Calculated properties

At the DFT (r2SCAN) level, NbWAl [P-6m2] shows an electronic DOS g(EF) of 0.632 states/eV per atom and an average electron speed at the Fermi level of 4.561 10⁵ m/s.